DFT results

## Li4SiO4 [Cmcm]
HSE results
calculated E_g: 7.35 eV

## W2O5 [P-1]
HSE results
calculated E_g: 0.00 eV

## Ca2BiAlO6 [P21/c]
HSE results
calculated E_g: 3.30 eV

## Ta7EuO19 [P321]
HSE results
calculated E_g: 2.07 eV

## BiAlS3 [Pm]
HSE results
calculated E_g: 2.74 eV

## NaBTeO5 [C2/c]
r²SCAN results
calculated E_g: 2.74 eV

## Mg3LaSb3 [R-3]
HSE results
calculated E_g: 1.14 eV

## Sr23SiO24 [Cm]
HSE results
calculated E_g: 2.13 eV

## Hf5Y4N10 [C2/m]
r²SCAN results
calculated E_g: 0.00 eV

## Li2MgGeTe4 [Pmn21]
r²SCAN results
calculated E_g: 1.21 eV

## ZrTaN [P4/nmm]
r²SCAN results
calculated E_g: 0.00 eV

## kyanite (Al2SiO5) [P-1]
HSE results
calculated E_g: 7.70 eV
observed: band gap = 9.4 eV (kyanite, 300 K, normal-incidence specular reflectance)